Simulation summary

According to PBEsol, F-site S (site 1 of 3) in NiBF<sub>5</sub> (C2/c) (1 out of 20) (remark: not the ground state) has a substitution energy E<sub>sub</sub> of 3.74 eV. According to MACE-MPA-0 (machine-learned potential), Ni substituting for Al in chalcopyrite CuAlS2 (I-42d) (1 in 8) has a substitution energy E<sub>sub</sub> of 2.35 eV. According to PET-OMAD-S (machine-learned potential), Se-site Sb (site 2 of 2) in Ag<sub>2</sub>HgSiSe<sub>3</sub>Te (Cm) (1 out of 12) has a substitution energy E<sub>sub</sub> of 1.13 eV. According to PET-OMat-S (machine-learned potential), S-site Se in Zr<sub>2</sub>PdS<sub>4</sub> (I4<sub>1</sub>/amd) (1 out of 16) (remark: doubtful) has a substitution energy E<sub>sub</sub> of 0.41 eV. At the rev-vdW-DF2 level, Zn substituting for Mg in MgSn2 (R32) (1 in 8) (remark: doubtful: it includes the strain energy of another functional's geometry) shows a substitution energy E<sub>sub</sub> of 0.44 eV. At the PBEsol level, O-site N in GdCu<sub>2</sub>O<sub>4</sub> (I4<sub>1</sub>/a) (1 out of 16) shows a substitution energy E<sub>sub</sub> of 3.56 eV. At the rev-vdW-DF2 level, Zn-site Al (site 3 of 3) in ordered Hg<sub>0.4</sub>Zn<sub>0.6</sub>S (Cm) (1 out of 9) (remark: doubtful: it includes the strain energy of another functional's geometry) shows a substitution energy E<sub>sub</sub> of -0.22 eV. According to r2SCAN+D3(BJ), In-site Si (site 7 of 7) in In<sub>7</sub>NP<sub>3</sub>As<sub>3</sub> (Imm2) (1 out of 14) (remark: doubtful: it includes the strain energy of another functional's geometry) has a substitution energy E<sub>sub</sub> of 0.97 eV.